With r2SCAN meta-GGA, we obtain for rhombohedral Ti₂GaN (space group #166) a shortest Ti–N distance of 2.08 Å and a shortest Ti–Ga distance of 2.78 Å. Calculations on 237Np Mössbauer spectroscopy of triclinic NpSe₄Br₆ (space group #2) with r2SCAN+rVV10 yield a Np IS vs. NpAl₂ of -3 mm/s.